Calculated properties

| Formula | Space group | Case | Method | Result |
|---|---|---|---|---|
| rutile GeO2 | P42/mnm, #136 | arsenic–fluorine complex (As_Ge–F_O) | PBE0 | E(+2/0) - E_VBM 3.10 eV |
| corundum (Al2O3) | - | lanthanum–zinc complex (La_Al–Zn_Al) | r²SCAN | complex binding energy (La_Al• + Zn_Al× ⇌ (La_Al-Zn_Al)•, positive = bound) 0.38 eV; complex binding energy (La_Al× + Zn_Al× ⇌ (La_Al-Zn_Al)×, positive = bound) 0.45 eV; complex binding energy (La_Al× + Zn_Al′ ⇌ (La_Al-Zn_Al)′, positive = bound) 0.13 eV |
| orthorhombic NiIrO4 | Cmmm, #65 | - | r2SCAN+U | minimum Ir–O interatomic distance 1.84 Å; minimum Ni–O interatomic distance 2.00 Å |
| tetragonal ErZn12(110) | I4/mmm, #139 | outermost layer half a layer of Zn, subsurface 2 Zn and ErZn2 | r²SCAN | work function φ 4.27 eV |